First-principles data

reaction NFCl₂(g) + e⁻ → NFCl⁻(g, weakly bound fragment complex) + Cl(g) by r2SCAN-D4//ωB97X-D3(BJ) (remark: not checked against measurements; a ground state's spin is unsure) -> thermodynamic threshold (T = 0 K) -0.26 eV
the gas-phase reaction [Ca(OiPr)2]2 → 2 Ca(OiPr)2 by r2SCAN-D4//PBE0-D3(BJ) (remark: not checked against measurements) -> enthalpy change of dissociation at 298 K 254.5 kJ mol⁻¹
host O atom near the interface of a-HfO₂ on a-InGa₃Zn₂O₈, 5.8 Å into the amorphous HfO2 from interface 1, total charge +1, reaction: O-H → H on another O, sought towards the channel's middle by HSE06 (remark: one path at one site in one model; an end point may not be fully relaxed; the reactants have a lower arrangement; not checked against measurements) -> energy barrier from the initial state to the transition state 0.37 eV, reaction energy ΔEr (EFS − EIS) 0.05 eV
gas-phase reaction NiCl2(NCMe) → NiCl2 + MeCN, NCMe: acetonitrile by PBE0-D3(BJ) -> R(Ni-N_LG) in the reactant, LG = leaving group 1.965 angstrom, total Wiberg-Mayer bond order to the leaving ligand 0.29, relaxed force constant of the bond that breaks 119 N/m, QTAIM charge of the leaving ligand in the reactant 0.10 e, ΔE_elec for dissociation into unrelaxed fragments 109 kJ mol⁻¹
ordered Hf₀.₅Zr₀.₅O₂ (space group #2), carbon dopant on a zirconium site (CZr), ordered alloy by r2SCAN with HSE06 band edges + a polaron self-interaction correction (remark: the host's gap may be too narrow; the carriers probably lie mostly on the host's atoms) -> charge-state transition level (0/+) referenced to the VBM 0.95 eV, charge-state transition level (0/+) under the CBM 4.43 eV
HfSiO₄ (space group #141), vacancy–vacancy complex (VHf–VO), charge state -2 by r2SCAN (remark: such values missed their lab check, which had only other elements; the frozen core may make Hf's shifts 10 to 20% too large) -> Hf 4f initial-state CLS (binding-energy scale, perfect-crystal reference) of one atom at a distance of 2.9 Å from the defect centre -0.46 eV
AlAs, gallium dopant on an aluminum site (GaAl), Δμi = 0 for all elements, relative to the elemental phases by rev-vdW-DF2 with HSE06 band edges (remark: not checked against measurements) -> energy of defect formation with the Fermi level at the gap centre 0.39 eV, equilibrium charge state for a mid-gap Fermi level 0.00 e
amorphous InGaZnO₄ with a low mass density of 5.53 g cm⁻³, O atom (bonded to 1 In and 3 Zn; 2.73 Å from the defect) at an O vacancy holding one H (charge +1; as H on metal; the missing O was bonded to 1 In, 1 Ga and 1 Zn; nearest metals Zn at 1.9 Å, In at 2.1 Å, Ga at 2.7 Å, Zn at 3.4 Å and Zn at 3.4 Å) by r2SCAN (remark: not checked against measurements; a learned potential made the glass; includes a lasting rearrangement of the glass; without the cell's charged background, about 0.2 eV higher per unit of positive charge; with the core hole its sign may differ) -> ΔEB(O 1s, initial state) with respect to the pristine-film O average 0.02 eV, O 1s binding energy shift without final-state effects, relative to the same atom in the absence of the defect 0.07 eV
a-HfO₂ with 6.7 F/nm², top Hf atom (originally bonded to 5 F and 1 O) carrying 2 PMe3, 1.19 nm² slab cell by r2SCAN+rVV10 (remark: a state may be metastable; crowded by its periodic images; one patch of a glass that a learned potential made; the surface is metastable, as it has a lower form) -> Hf Bader charge 2.68 e, Σq_Bader over the ligands 0.35 e, outward atomic displacement of Hf 0.89 angstrom, shortest bond length between the Hf atom and the surface 2.00 angstrom, number of surface bonds retained by the Hf atom 4
SiHI3 adsorbed on Si-terminated hexagonal MoSi2(10-11) by optB88-vdW//rev-vdW-DF2 (remark: the same calculation in rev-vdW-DF2 missed its lab check) -> adsorption energy E_ads (negative = bound) -0.83 eV, formation energy relative to HI(g), SiH₄(g) and H₂(g) -2.89 eV
beta-Si₃N₄ (space group #176), cadmium dopant on a silicon site (CdSi), charge-state-specific ground-state geometry by HSE06 (remark: the spin is unsure; the supercell may bias an open shell's anisotropy; not checked against measurements) -> minimum principal component of the elastic dipole tensor for q = 0 (positive = expansive) 17.6 eV, middle principal value of the elastic dipole tensor Pij at q = 0 (positive = expands the crystal) 26.1 eV, highest principal component of the elastic dipole tensor, P_max (charge state 0, positive for expansion of the host) 31.6 eV
heterostructure of monolayer HfSe₂ on polar monolayer CuInP₂Se₆, (√3×√3)R30° on (1×1), polar layer strained to fit, with HfSe₂ on its Cu-bearing face and its dipole pointing toward that face by optB86b-vdW (remark: not checked against measurements) -> interlayer BE 22.27 meV/Å², perpendicular distance between facing atomic planes of neighbouring layers 3.120 angstrom, electrostatic potential jump across the slab, top minus bottom vacuum 0.218 V
amorphous MoO₃ with 4.1 OH/nm² (model of the native oxide on Mo), reaction C3H9OSi* + H2 → C3H10OSi + H* at a full inhibitor layer of (dimethylamino)trimethylsilane (bound by SiMe3(NMe2) + H* → SiC3H9* + C2H7N; 2.7 per nm²), in-plane cell area 1.46 nm² by optB88-vdW//r2SCAN+rVV10 (remark: r2SCAN+rVV10 missed its lab check on layers' densities and losses; a higher saddle may lie on the way; one patch of a glass that a learned potential made) -> reaction barrier from the adsorbed state 1.31 eV, transition-state level, with the zero of energy at the separated reactants 1.28 eV
gas-phase dissociative electron attachment e⁻ + GaH3(NMe3) → GaH3⁻ + NMe3 by PBE0-D3(BJ)//ωB97X-D3(BJ) (remark: not checked against measurements) -> thermodynamic threshold (T = 0 K) 0.69 eV
a-Ga-Zn-O (cation ratio Ga:Zn = 1:5), O atom (of those within 4 Å) whose 1s level changes most at interstitial H (charge -1) by r2SCAN ΔSCF (remark: not checked against measurements; a learned potential made the glass; without the cell's charged background, about 0.2 eV higher per unit of positive charge; some sites include a lasting rearrangement of the glass; most sites probably have a lower form) -> ΔEB(O 1s) relative to the O average in the defect-free film (mean of 8 sites) -0.29 eV, shift in O 1s core-electron binding energy (ΔCEBE) from the O average of the film without defects, minimum of 8 sites -0.94 eV, O 1s chemical shift with respect to the average O 1s binding energy in the defect-free film, highest of 8 sites 0.73 eV
gas-phase reaction WOI4 → WI4 + O by ωB97M(2)//PBE0-D3(BJ) (remark: not checked against measurements) -> ΔH_rxn at 298 K 563.7 kJ mol⁻¹